In2Al4P5As (space group P3m1) by PET-OMat-S (machine-learned potential) → heat of formation -0.45 eV/atom